According to r2SCAN+rVV10, monoclinic NaCaSn3GeAs4 (Pm, No. 6) (remark: 65% if the elements aren't told apart) has a relative area of the most exposed facet family in the Wulff construction of 43 %.

At the r2SCAN level, monoclinic Fe2MnGa (P21/m, No. 11) shows a highest magnetic moment on any atom of 3.31 μB, a saturation magnetisation μ_0M_s of 1.91 T, an abs((N_↑ − N_↓)/(N_↑ + N_↓)) at EF of 13 % and an energy change from FM to the most stable non-FM ordering of 43 meV per magnetic atom.

At the r2SCAN level, hexagonal La3Ni2RuAl3 (P-62m, No. 189) shows a formation enthalpy of -0.48 eV atom⁻¹.

According to r2SCAN, PdInSn (F-43m) has a formation enthalpy of -0.44 eV atom⁻¹.

According to r2SCAN, wurtzite AlP (P63mc, No. 186) has a density ρ of 2.34 g/cc, an energy above the lowest-energy combination of other phases of 5 meV per atom and a cohesive energy Ec of 4.24 eV atom⁻¹. When AlP (F-43m) is measured, the density is 2.424 g/cm³ and the cohesive energy is 193 kcal/mol.

At the r2SCAN level, tetragonal Li2Pd2Cu (I4/mmm, No. 139) shows a compression modulus of 62 GPa.

According to r2SCAN+rVV10, trigonal Dy6H8O3Cl4 (P3m1, No. 156) (remark: or more) has a heaviest principal electron mass of 50 m₀ and a hole effective mass in the heaviest direction of 50 m₀.

According to HSE06, Y3SbO6 (C2/c) has a total magnetic moment per atom of 0.00 μB per atom.

According to r2SCAN, monoclinic Al2O3 (P21/c, No. 14) has a compression modulus of 207 GPa. Measurements on Al2O3 (phase not stated) find a bulk modulus of 254 GPa (approximate).

At the r2SCAN+U level, rhombohedral Y3VO6 (R-3, No. 148) shows a volume per atom of 13.6 A^3/atom.

At the r2SCAN level, tetragonal TiCo7Ga16 (I4/mmm, No. 139) shows a total magnetic moment per atom of 0.14 μB per atom.

At the HSE06 level, KInGe4Se10 (I-4) shows a calculated minimum vertical gap between the valence and conduction bands of 2.89 eV and a calculated fundamental gap including spin–orbit effects of 2.62 eV.

According to r2SCAN, the neutral B vacancy in hexagonal Be3BN3 (P63/mmc, No. 194) (under boron-rich conditions) has an E_f of 6.07 eV.

At the r2SCAN level, tetragonal CaScIr(001) (P4/nmm, No. 129) shows a work function φ of 2.88 eV.

According to r2SCAN, tetragonal PtBe (P4/mmm, No. 123) has a compression modulus of 227 GPa.

At the r2SCAN+rVV10 level, orthorhombic Ba2CdO3 (Imm2, No. 44) shows a volume per atom of 18.8 A^3/atom.